First-principles data

surface dissociation step CH₂NH* + * → CH₂N* + H* on Al/Rh-terminated RhAl(110) by rev-vdW-DF2 (remark: this method missed its lab check) → Ea from the adsorbed reactant 0.82 eV, transition-state energy relative to the gas-phase reactant -0.55 eV
the reaction Ir(CO)3* → Ir(CO)2* + CO* on Ir(211) by rev-vdW-DF2 (remark: this method missed its lab check) → Ea from the adsorbed reactant 0.08 eV
reaction RuF* → Ru* + F* on Ru/Si-terminated CsCl-type RuSi(110) by optB88-vdW//rev-vdW-DF2 (remark: the same calculation in rev-vdW-DF2 missed its lab check) → Ea from the adsorbed reactant 0.70 eV
CH₂NH(a) → CH₂N(a) + H(a) on the Ru(101̄1) facet by r2SCAN+rVV10//rev-vdW-DF2 (remark: the same calculation in rev-vdW-DF2 missed its lab check) → Ea from the adsorbed reactant 1.15 eV, transition-state energy relative to the gas-phase reactant -1.55 eV
Mo(NH)I₂* → MoNI₂* + H* on the Mo/N-terminated β-Mo₂N(001) surface by optB88-vdW//rev-vdW-DF2 (remark: the same calculation in rev-vdW-DF2 missed its lab check; the program warned about an electronic state) → Ea from the adsorbed reactant 1.33 eV
CCN* → CN* + C* on Si-terminated NbSi₂(101̄2) by r2SCAN+rVV10//rev-vdW-DF2 (remark: the same calculation in rev-vdW-DF2 missed its lab check; the surface itself rearranges) → Ea from the adsorbed reactant 1.62 eV
decomposition of adsorbed SiClN(C(CH₃)(NCH₃))(CH₃) to adsorbed SiN(C(CH₃)(NCH₃))(CH₃) and an adsorbed chlorine atom on the silicon-terminated (011) surface of IrSi (indexed with b < a < c) by optB88-vdW//rev-vdW-DF2 (remark: the same calculation in rev-vdW-DF2 missed its lab check; the saddle has no imaginary mode on a rigid slab) → Ea from the adsorbed reactant 0.58 eV
reaction Rh(C2H4)2(Cp)* → Rh(cyclo[CCHCHCHCH])(C2H4)2* + H* on Rh(111) precovered with 1.9 (Cp) per nm², simulation cell of 1.57 nm² in the surface plane by RPBE//rev-vdW-DF2 (remark: the reactant is unbound in this method, so this means little) → Ea from the adsorbed reactant 0.39 eV
surface dissociation step SiClF₂* + * → SiF₂* + Cl* on Ni/Si-terminated NiSi(111) by optB88-vdW//rev-vdW-DF2 (remark: the same calculation in rev-vdW-DF2 missed its lab check) → Ea from the adsorbed reactant 0.31 eV
reaction ring-C6* → chain-C6* on Si-terminated MnP-type RhSi(011) (axes b < a < c), chain-C6: a chain of bare carbon atoms, ring-C6: a ring of bare carbon atoms by RPBE//rev-vdW-DF2 → Ea from the adsorbed reactant 0.63 eV
dissociation of adsorbed Co(CO)₄ into adsorbed Co(CO)₃ and CO on the Si-terminated CoSi₂(111) surface precovered with 16.1 silicon atoms per nm², simulation cell of 1.12 nm² in the surface plane by optB88-vdW//rev-vdW-DF2 (remark: the same calculation in rev-vdW-DF2 missed its lab check on clean surfaces' barriers; the barrier may be too high, as the path starts above the reactants' lowest state; the top lies below the separated reactants or products) → Ea from the adsorbed reactant 0.71 eV, reverse activation energy relative to the separately adsorbed products -0.07 eV, transition-state energy relative to the gas-phase reactant -0.98 eV
the reaction MoCpN* → MoN* + (Cp)* on Mo(110) by RPBE//rev-vdW-DF2 → Ea from the adsorbed reactant 0.91 eV